First-principles data

Na₂NbSe₆Ta (space group R3) was studied in r²SCAN, where its mass per unit volume equals 5.324 g/cm3, its mean nearest-neighbour distance equals 2.510 Å, its lattice parameter along the a axis equals 6.968 Å, its c-axis length equals 17.66 Å and its average distance from the Se site to its 2 nearest neighbors equals 2.612 Å. cubic BaFeO3 (space group Pm-3m) (+0.5% biaxial strain in the (001) plane) was studied in r²SCAN, where its computed electronic band gap equals 0.00 eV.